Calculated properties

We ran r2SCAN with half a core hole on an O atom (neighbours Ga at 1.83 Å (which has 3 O), Zn at 2.04 Å (4 O), Zn at 2.12 Å (4 O), Zn at 2.21 Å (3 O); 2.49 Å from the defect) at an O vacancy (charge 0; the missing O was bonded to 1 Ga and 3 Zn; nearest metals Zn at 1.4 Å, Zn at 1.6 Å, Zn at 2.0 Å, Ga at 2.5 Å and Zn at 2.9 Å) in a-InGaZnO (In:Ga:Zn = 1:3:6) (smeared by 1 eV, energy axis anchored to the peak position measured for ZnO) (remark: such values missed their lab check; a learned potential made the glass) and found that its onset of the O K-edge absorption (where the cross-section reaches 0.25 Mb) is 531.43 eV, its centroid of the O K-edge absorption (over 528 to 548 eV) is 538.60 eV, its peak energy of the O K-edge absorption (1st of 4 peaks) is 533.7 eV, its peak energy of the O K-edge absorption (2nd of 4 peaks) is 536.9 eV, its peak energy of the O K-edge absorption (3rd of 4 peaks) is 539.5 eV and its peak energy of the O K-edge absorption (4th of 4 peaks) is 545.1 eV. We ran r2SCAN with half a core hole on an O atom (neighbours Zn at 1.93 Å (which has 4 O), Zn at 1.94 Å (4 O), In at 2.01 Å (5 O), Zn at 2.16 Å (5 O)) in a-InGaZnO (In:Ga:Zn = 4:1:1) (quenched, defect-free, sample ID 1, 1 eV broadening applied, energy calibrant: measured ZnO peak) (remark: such values missed their lab check; a learned potential made the glass) and found that its onset of the O K-edge absorption (where the cross-section reaches 0.25 Mb) is 531.60 eV, its centroid of the O K-edge absorption (over 528 to 548 eV) is 539.20 eV, its peak energy of the O K-edge absorption (1st of 4 peaks) is 534.2 eV, its peak energy of the O K-edge absorption (2nd of 4 peaks) is 537.5 eV, its peak energy of the O K-edge absorption (3rd of 4 peaks) is 539.5 eV and its peak energy of the O K-edge absorption (4th of 4 peaks) is 547.0 eV. When an O atom (neighbours Ga at 1.84 Å (which has 4 O), Zn at 1.95 Å (4 O), In at 2.07 Å (5 O)) in amorphous InGaZnO4 (defect-free, quenched sample 2, 1 eV broadening, energy scale calibrated to ZnO's measured peak) is calculated with r2SCAN with a full core hole (remark: such values missed their lab check; a learned potential made the glass), the onset of the O K-edge absorption (where the cross-section reaches 0.25 Mb) is 531.95 eV, the centroid of the O K-edge absorption (over 528 to 548 eV) is 538.85 eV, the peak energy of the O K-edge absorption (1st of 4 peaks) is 534.8 eV, the peak energy of the O K-edge absorption (2nd of 4 peaks) is 537.9 eV, the peak energy of the O K-edge absorption (3rd of 4 peaks) is 544.0 eV and the peak energy of the O K-edge absorption (4th of 4 peaks) is 547.2 eV. We ran LAK with a full core hole on r2SCAN geometries on an O atom (neighbours Ga at 1.84 Å (which has 5 O), Zn at 1.91 Å (4 O), Zn at 1.97 Å (4 O)) in a-InGaZnO (In:Ga:Zn = 1:1:2) (quenched, defect-free, sample ID 3, 1 eV broadening applied, energy calibrant: measured ZnO peak) (remark: such values missed their lab check; a learned potential made the glass) and found that its onset of the O K-edge absorption (where the cross-section reaches 0.25 Mb) is 532.00 eV, its centroid of the O K-edge absorption (over 528 to 548 eV) is 538.69 eV, its peak energy of the O K-edge absorption (1st of 3 peaks) is 533.9 eV, its peak energy of the O K-edge absorption (2nd of 3 peaks) is 537.3 eV and its peak energy of the O K-edge absorption (3rd of 3 peaks) is 546.2 eV.